At the DFT-PBE level, CrFe4Si3 [Im-3m] shows a net magnetic moment μ of 0.00 μ_B/atom.
According to DFT-r2SCAN, Co2Pd2Pt [I4/mmm] has a net magnetic moment μ of 1.04 μ_B/atom.
At the rev-vdW-DF2 level, K2GeBr6 [No. 164] shows a net magnetic moment μ of 0.00 μ_B/atom.
At the DFT-PBE level, La2Au2In [P4/mbm] shows a net magnetic moment μ of 0.00 μ_B/atom.
At the DFT-r2SCAN level, Eu2Pd5AuH [No. 46] (remark: the magnetic order is undecided) shows a net magnetic moment μ of 0.00 μ_B/atom.
According to DFT-r2SCAN, BeSn(BO3)2 [R-3] has a net magnetic moment μ of 0.00 μ_B/atom.
According to DFT-r2SCAN, BiBO3 [No. 9] has a net magnetic moment μ of 0.00 μ_B/atom.
At the r2SCAN+rVV10 level, K2PtTe [No. 63] shows a net magnetic moment μ of 0.00 μ_B/atom.
At the DFT-r2SCAN level, Zr2MoAl3 [No. 194] shows a net magnetic moment μ of 0.14 μ_B/atom.
According to r2SCAN+rVV10, Rb2SnTeO6 [No. 163] has a net magnetic moment μ of 0.00 μ_B/atom.
At the DFT-PBE level, Tm3Pd4Ge4 [No. 71] (remark: 4f moments left out) shows a net magnetic moment μ of 0.00 μ_B/atom.
At the r2SCAN+rVV10 level, Co2TeO6 [No. 149] (remark: the magnetic order is undecided) shows a net magnetic moment μ of 0.44 μ_B/atom.